Calculated properties

At the r2SCAN meta-GGA level, an O atom (bonded to 2 In, 1 Ga and 1 Zn; 3.81 Å from the defect) at interstitial H (charge -1; as H on metal; nearest metals In at 1.8 Å, Ga at 2.6 Å, Zn at 2.7 Å, Zn at 2.7 Å and In at 2.7 Å) in amorphous oxide with a metal composition of In:Ga:Zn = 2:1:1 (remark: such values missed their lab check; a learned potential made the glass; usually not the lowest form at this charge; includes a lasting rearrangement of the glass) shows a NQCC C_Q for ¹⁷O of 3.14 MHz and an asymmetry ηQ of the quadrupole coupling tensor of 0.80.
According to rev-vdW-DF2//r2SCAN+rVV10, the reaction O-H* + Ta(NtBu)(NMe2)3 → O-Ta(NtBu)(NMe2)2* + HNMe2 (Ta(NtBu)(NMe2)3 = (tert-butylimido)tris(dimethylamido)tantalum) on a-SiO2 (4.1 OH/nm²) (1.45 nm² surface unit cell) (remark: not checked against measurements; one patch of a glass that a learned potential made; the slab has a lower form) has an energy of the adsorbed products relative to the separated reactants of -1.92 eV, an E(separated products) − E(separated reactants) of -1.25 eV, a reaction energy between isolated reactants and isolated products, surface annealed of -1.41 eV and a reaction energy for desorption of the gaseous product of 0.67 eV.
At the PBE0-D3(BJ)//ωB97X-D3(BJ) level, gaseous InMeBr (name: bromo(methyl)indium) (remark: not checked against measurements) shows an ionisation energy (vertical) of 7.81 eV, an ionization energy (adiabatic) of 6.83 eV, an EA (vertical) of 1.60 eV, an adiabatic electron affinity (EA_a) of 2.06 eV and a vertical electron detachment energy of the anion of 2.30 eV.
According to HSE06 hybrid DFT, an O vacancy with extra NH, near the a-HfO2/a-InGaZn4O7 interface (a-InGaZn4O7 side of interface 1, d = 0.6 Å) (remark: one site in one model; a metastable level; the glass itself may hold the carrier; the passivant doesn't stay bonded at the defect; includes a wider rearrangement of the stack; this method missed its lab check) has a thermodynamic transition level ε(+4/+3) relative to the valence band maximum of amorphous InGaZn4O7 of 1.49 eV.
According to PBEsol on HSE06 geometries, the F–Al complex (F_{O}–Al_{Hf}) in monoclinic HfO2 (P2_1/c, #14) (charge +1, spin 1/2, on the O site with 3 Hf at a mean 2.08 Å, about C1 symmetry, nucleus: O with 3 Hf at 2.12 to 2.21 Å and 1 O at 2.40 Å, with the most spin) (remark: a lower, rearranged state exists) has an isotropic ¹⁷O hyperfine constant A_iso of -27.6 MHz, an A_dip(¹⁷O) (A∥ = A_iso + 2A_dip) of -78.2 MHz, a ¹⁷O CQ of -7.26 MHz and a local spin population from Voronoi analysis of 0.508 electrons.
According to ωB97M-V/C-PCM//B3LYP-D4 with no outer waters, the one-electron reduction of [Ni(OH)2(H2O)4]⁺ to [Ni(OH)(H2O)5]⁺ with uptake of one H⁺ in water (remark: the same calculation in ωB97M-V/SMD missed its lab check) has a standard redox potential (vs. SHE) of 2.40 V.
At the PBE0-D3(BJ)//ωB97X-D3(BJ) level, the gas-phase dissociative ionization e⁻ + B(vinyl)3 → B(vinyl)2 + C2H3⁺ + 2 e⁻ (remark: not checked against measurements) shows a thermochemical onset at 0 K of 13.04 eV.
According to ωB97M-V//r2SCAN+rVV10, the reaction O-H* + Ru(EtCp)2 → O-Ru(EtCp)* + EtCpH (Ru(EtCp)2 = bis(ethylcyclopentadienyl)ruthenium) at a full inhibitor layer of butylphosphonic acid (bound by BuPO3H2 + OH* → PC4H10O3* + H2O; 5.4 per nm²) on a-Al2O3 (7.2 OH/nm²) (1.11 nm² surface unit cell) (remark: not checked against measurements; from a constrained structure, not a true saddle; one patch of a glass that a learned potential made; the reference layer relaxed to a lower form; the slab has a lower form) has a ΔE‡ relative to the separated reactants of 11.41 eV, an Ea from the adsorbed state of 12.27 eV and a ΔETS, inhibited minus uninhibited surface, each at its best site of 10.39 eV.
At the ωB97M-V//r2SCAN+rVV10 level, the reaction ZrBr2* + F* + SiBr4(g) → ZrBr3* + SiFBr3(g) at a top Zr atom (originally bonded to already come out onto the surface, 6.4 Å from its site, and has 6 F) on fluorinated monoclinic ZrO2(-111), with 18.0 F per nm² (in a rebuilt form of the surface, 1.33 nm² cell) (remark: not checked against measurements; a state may be metastable; the surface has many rebuilt forms, and lower ones may exist; the surface is metastable, as it has a lower form) shows an energy of reaction for ligand uptake of -0.26 eV.
At the PBE0-D3(BJ)//ωB97X-D3(BJ) level, the gas-phase dissociation Rh(thd)(CO) → Rh(thd) + CO (thd: 2,2,6,6-tetramethyl-3,5-heptanedionato) (remark: not checked against measurements; a ground state's spin is unsure) shows a BDE at 0 K of 2.41 eV.
At the transition-state theory on optB88-vdW//r2SCAN+rVV10 level, the reaction H2 → H* + H* on clean (111) facet of Pt (supercell area 1.07 nm², p_gas = 10 Pa) (remark: r2SCAN+rVV10 missed its lab check on barriers; assumes that the H is carried off; its electronic state is in doubt; no saddle was found) shows a lg(r_net / s⁻¹) per site, competing pathways excluded, T = 150 °C of 5.3, a lg(r_net / s⁻¹) per site, competing pathways excluded, T = 250 °C of 5.2, a lg(r_net / s⁻¹) per site, competing pathways excluded, T = 350 °C of 5.2 and a lg(r_net / s⁻¹) per site, competing pathways excluded, T = 450 °C of 5.1.
According to RPBE ΔSCF on r2SCAN+rVV10 geometries, a Br atom (bonded to 3 Ru of the surface; one of 2 alike) of reacted SiBr4 (split into Br2Si (on O and Ru) and 2 × Br (on Ru)) on (2×2)-O/Ru(0001) (0.25 ML, hcp hollow) (surface concentration Γ = 0.99 nm⁻²) (remark: not checked against measurements; other products may be lower) has a Br 3d5/2 binding energy plus the adsorbate-free surface's work function minus the 3d5/2 binding energy of Br bonded to Si in gaseous SiBr4 of -2.38 eV.